Formula	System	Method	Remark	Result
polar o-phase (Pca21) HfO2 (110) film with 8 layers of metal ions and vacuum on both sides	polar axis [001], no adsorbates	one-shot HSE06 on r2SCAN+rVV10 orbitals and geometries	not checked against measurements	γ_surf (mean of both faces) 1.7 J m-2; E − E(bulk monoclinic P21/c) 547.8 meV per cation; bulk energy of the parent phase with respect to monoclinic P21/c bulk 71.9 meV per cation
slab model of the monoclinic Hf0.5Zr0.5O2 (011) surface (P21/c, free-standing, 10 cation layers)	alternately stacked hafnium and zirconium planes, uncoated	LDA on r2SCAN+rVV10 geometries	not checked against measurements	γ_surf (mean of both faces) 1.8 J m-2; E − E(bulk monoclinic P21/c) 412.8 meV per cation; absolute value of the vacuum-level discontinuity across the film 0.02 eV
slab model of the monoclinic ZrO2 (011) surface (P21/c, free-standing, 8 cation layers)	with 3 NH in place of 3 O per face in a 38 Å² surface unit cell	one-shot HSE06 on r2SCAN+rVV10 orbitals and geometries	not checked against measurements	γ_surf (mean of both faces, relative to the crystal and free NH3 and H2O at 0 K) 2.7 J m-2; excess energy over the bulk monoclinic (P21/c) polymorph and free NH3 and H2O molecules at 0 K 789.2 meV per cation; reaction energy relative to the bare film per O replaced by NH, with NH3 consumed and H2O released (negative if favorable) 0.932 eV
freestanding (101)-oriented rutile TiO2 (P42/mnm) film 6 cation layers thick	2×1 surface supercell (50 Å²), each surface carrying 2 substitutional NH on O sites	r2SCAN+rVV10	not checked against measurements	γ_surf (mean of both faces, relative to the crystal and free NH3 and H2O at 0 K) 1.8 J m-2; reaction energy relative to the bare film per O replaced by NH, with NH3 consumed and H2O released (negative if favorable) 0.490 eV
wurtzite AlN (11-20) slab model (space group P63mc, 5 cation layers, no substrate)	without adsorbed species	PBEsol on r2SCAN+rVV10 geometries	not checked against measurements	γ_surf (mean of both faces) 2.5 J m-2; energy difference ΔE relative to the bulk P63mc wurtzite polymorph 816.4 meV per cation; absolute value of the vacuum-level discontinuity across the film 0.00 eV